Computed values

Within HSE, a Si atom (bonded to 2 O at 1.58 to 1.66 Å and 2 N at 1.72 to 1.87 Å; 2.5 Å from the defect's centre; 1.4 Å into the amorphous Si2N2O from the interface) at a Si dangling bond (backed by two N and one O) (charge +1; 3.6 Å into the amorphous Si2N2O from the interface) in a stack of Si(001)–Si₂N₂O interface (remark: one small model of the interface) is found to have an IAO partial charge on Si in the ground state of 1.67 e.
C at a vacancy of Al near Al on Hf's site in HfAl [Cmcm, no. 63] was studied in r²SCAN + defect scattering theory (remark: not checked against measurements; another form has nearly the same energy), where its Tr(Δρ_0)/(3c) (c → 0) equals 56.4 μΩ cm per at.%, its Δρ_0,a/c in the dilute limit equals 23.6 μΩ cm per at.%, its dρ_0,b/dc (c → 0) equals 78.9 μΩ cm per at.% and its c-axis residual resistivity per atomic percent in the dilute limit equals 66.7 μΩ cm per at.%.
Within r²SCAN+rVV10, the band of the antisymmetric C-H stretch of CH3 bonded to Si (the higher in wavenumber of 2 such; 3 modes per cell) at the reacting site after the step O-H* + O-SiMe2(NMe2)* → (O)2SiMe2* + HNMe2 (earlier: SiMe2(NMe2)2 binds at O-H and loses NMe2 as HNMe2) on amorphous InGaZnO4 with 6.9 OH per nm² (1.2 nm² cell) (remark: such values missed their lab check in r2SCAN+rVV10; one small patch, and a learned potential made the glass; the product may have lower forms) is found to have a harmonic wave number of the lowest-energy mode in the band of 3098 1/cm and a highest harmonic frequency in the band of 3104 1/cm.
Within optB88-vdW on rev-vdW-DF2 geometries, an ordered monolayer of the thiol C10H5F17S (R-SH → RS* + H*, R = 1H,1H,2H,2H-perfluorodecyl, H* on a surface anion) on rutile TiO₂, clean (110) surface (3.49 molecules/nm², 2 per cell) (remark: this kind of calculation missed its lab check; sensitive to the slab's thickness; such changes were mostly too negative; protons moved, so the layer isn't quite the equation's product) is found to have a ΔWF upon coating (vacuum-level offset, band bending not included) of 0.19 eV.
Within PBE0-D3(BJ)//ωB97X-D3(BJ), the gas-phase ligand exchange Rh(MeCp)(chd) + Al(CH3)3 → Rh(CH3)(chd) + Al(MeCp)(CH3)2 (chd: 1,3-cyclohexadiene) (remark: not checked against measurements) is found to have a ΔH_rxn at 298 K of 182.2 kJ mol⁻¹.
Within r²SCAN+rVV10, a zero-bias junction of FE Hf₀.₅Zr₀.₅O₂(001) (Pca2_1) with Ta-terminated TaN(111) on both sides (8 cation planes thick, ordered alloy, rock-salt TaN strained to fit the film, abrupt single-domain model, polarization counted from cubic fluorite, with 1 O removed for each outermost cation at its top interface, polarized away from the top interface) (remark: not checked against measurements) is found to have an internal electric field along the film normal (positive along the polarization) of 1.8 MV/cm.
The band of the C-H stretch of CH3 bonded to N (the 3rd highest in wavenumber of 4 such; one mode per cell) at the reacting site after the step Hf(NMe2)4 → Hf(NMe2)3* + NMe2* on Ru(0001) with a (2×2) O adlayer at quarter-monolayer coverage in hcp hollows (lateral cell size 1.0 nm²) was studied in r²SCAN+rVV10 (remark: not checked against measurements; the product may have lower forms), where its absolute IR intensity A per cell (E-field perpendicular to the surface) equals 5.4 km/mol.
1L In₂SSe₂ (α-In₂Se₃ prototype, bottom→top S-In-Se-In-Se) (centred-middle-anion AbCaB stacking, both metals sixfold, relaxed cell, referenced to the polar form with its fourfold metal below) was studied in r²SCAN (remark: not checked against measurements), where its total energy referenced to the polar state equals 48.02 meV per 5-atom cell.
Within LAK on r²SCAN geometries, an O atom (bonded to 3 Ga; 3.14 Å from the defect) at an O vacancy holding one H (charge -1; as H on metal; the missing O was bonded to 1 In, 1 Ga and 1 Zn; nearest metals Ga at 1.7 Å, In at 2.0 Å, Zn at 2.2 Å, Ga at 3.2 Å and Ga at 3.7 Å) in amorphous phase of In-Ga-Zn-O with 1:4:1 cation stoichiometry (remark: such values missed their lab check; a learned potential made the glass; metals trap two of the electrons, and in HSE06 such forms are almost never as stable as charge +1) is found to have a ¹⁷O quadrupolar coupling constant C_Q of 4.10 MHz.
Within r²SCAN+rVV10//rev-vdW-DF2, the reaction Ir(acac)2* + O* → Ir(acac)* + CH3C(O)2CHC(CH3)O* on Ir(100) (acac: acetylacetonate) (remark: this method puts whole depositions too far uphill) is found to have a reaction energy with each species adsorbed separately of -0.13 eV.
Within r²SCAN, migration of the hafnium interstitial in zircon (ZrSiO₄) (path: the lowest for long-range travel along one line, charge +4) (remark: not checked against measurements) is found to have a lowest eigenvalue of the saddle-point elastic dipole tensor relative to the orientation-averaged ground state (positive for lattice expansion) of -20.1 eV, a second-largest eigenvalue of the migration dipole tensor P_sad − ⟨P_gs⟩, ground state averaged over its orientations, positive sign for dilation of 7.0 eV and a max. principal value of the migration dipole tensor, transition state minus orientational average of the ground state (> 0 for expansion) of 13.2 eV.
An O atom (bonded to 1 In, 1 Ga and 2 Zn; 3.42 Å from the defect) at interstitial H (charge +1; as a hydroxyl; nearest metals Zn at 2.3 Å, Ga at 2.4 Å, Zn at 2.5 Å, Ga at 2.6 Å and Zn at 3.1 Å) in amorphous phase of In-Ga-Zn-O with 1:1:4 cation stoichiometry was studied in r²SCAN (remark: such values missed their lab check; a learned potential made the glass; includes a lasting rearrangement of the glass), where its ¹⁷O quadrupolar coupling constant C_Q equals -3.42 MHz and its quadrupolar asymmetry equals 0.20.